First-principles data

Formula & Symmetry & System & Theory & Result \\
\hline
SrV2O10As2 & P212121 & - & r2SCAN+U & mean atomic volume 13.1 A^3/atom \\
Co5FeZr2B2 & P4/mbm & double counting: fixed, kelvin: 600 & r2SCAN+DMFT at 600 K with a fixed double counting, paramagnetic & Eg (DMFT, paramagnetic) 0.0 eV; maximum persistent local moment μ_loc (one Cartesian component, paramagnetic DMFT) 2.58 μ_B; maximum instantaneous local moment along a single axis (DMFT) 2.80 μ_B \\
Pt2NiHf3 & Cmcm & - & r²SCAN & mean atomic volume 17.8 A^3/atom \\
W2Co2KCs3N7 & Cmcm & - & r²SCAN & mean atomic volume 20.5 A^3/atom \\